Calculated properties

ferroelectric orthorhombic hafnium(IV) oxide, complex of Sc on the Hf site and Sc on the Hf site (Sc_Hf–Sc_Hf) | PBE0 | binding energy ((Sc_Hf–Sc_Hf)^{×} formed from Sc_Hf^{×} + Sc_Hf^{×}, positive = bound): 1.04 eV | binding energy ((Sc_Hf–Sc_Hf)′′ formed from Sc_Hf′ + Sc_Hf′, positive = bound): -0.16 eV
alpha-quartz SiO2 [P3221], C on O's site next to interstitial Li | r2SCAN (remark: the host may rearrange around C_O–Li_i(+3); C_O–Li_i(+3) may not be converged) | binding energy ((C_O–Li_i)^{•••} formed from C_O^{••} + Li_i^{•}, positive = bound): -1.71 eV
monoclinic ZrO2 [P21/c], C on O's site next to Ca on Zr's site | HSE06 | binding energy ((C_O–Ca_Zr)′ formed from C_O^{•} + Ca_Zr′′, positive = bound): 0.86 eV | binding energy ((C_O–Ca_Zr)′′ formed from C_O^{×} + Ca_Zr′′, positive = bound): 0.23 eV | binding energy ((C_O–Ca_Zr)′′′′ formed from C_O′′ + Ca_Zr′′, positive = bound): -1.39 eV
4H-carborundum, complex of Ti on the Si site and N on the C site (Ti_Si–N_C) | HSE06 | binding energy ((N_C–Ti_Si)^{•} formed from N_C^{•} + Ti_Si^{×}, positive = bound): 0.53 eV | binding energy ((N_C–Ti_Si)^{×} formed from N_C^{•} + Ti_Si′, positive = bound): 1.34 eV
hafnium zirconate (HfZrO4) [Pc], complex of the O vacancy and Ga on the Hf site (V_O–Ga_Hf), atomically ordered alloy | HSE06 | binding energy (E_F = E_v + E_g/2, positive = bound): 1.13 eV | binding energy (neutral pair from neutral constituents, positive = bound): 3.74 eV
α-aluminum(III) oxide [R-3c], complex of N on the O site and Cl on the O site (N_O–Cl_O) | HSE06 (remark: Cl_O–N_O(+4) may not be converged; the host may rearrange around Cl_O–N_O(+4); N_O(+4) may not be converged) | binding energy (p-type limit, E_F = E_v, positive = bound): -0.65 eV